An O atom (bonded to 2 In and 1 Ga; 3.14 Å from the defect) at interstitial H (charge -1; as a hydroxyl; nearest metals Ga at 2.6 Å, In at 2.7 Å, In at 2.8 Å, In at 3.0 Å and In at 3.4 Å) in amorphous oxide with a metal composition of In:Ga:Zn = 3:2:1 was studied in r2SCAN (remark: such values missed their lab check; a learned potential made the glass; it may ionize in a larger cell; metals trap two of the electrons, and in HSE06 such forms are almost never as stable as charge +1), where its quadrupole coupling C_Q of ¹⁷O equals 6.06 MHz and its field-gradient asymmetry η equals 0.44. Within PBE0-D3(BJ)//ωB97X-D3(BJ), the gas-phase ligand exchange Rh(C2H4)2(acac) + SiH2Cl2 → Rh(C2H4)2Cl + SiH2ClOC(CH3)(CHC(CH3)(O)) (acac: acetylacetonate) (remark: not checked against measurements) is found to have a reaction enthalpy at 298 K of 66.3 kJ/mol. Within HSE06 on r2SCAN geometries, a Ga atom (bonded to 4 O at 1.83 to 1.87 Å) (the 3rd highest in coupling of 3 such) in non-crystalline Ga-Zn oxide of metal composition Ga:Zn = 1:2 (defect-free, quenched sample 5) (remark: such values missed their lab check; a learned potential made the glass; the sign means little, as η is near 1) is found to have a quadrupole coupling C_Q of ⁷¹Ga of -9.0 MHz. Within ωB97M-V//ωB97X-D3(BJ), gaseous Cr(CO)4(OH2) (name: aquatetracarbonylchromium) is found to have a change in the anion's energy on relaxing from the neutral's geometry of -0.37 eV.